DFT results

Co2Al5 [P63/mmc] by BEEF-vdW -> local spin moment on Co 0.00 μ_B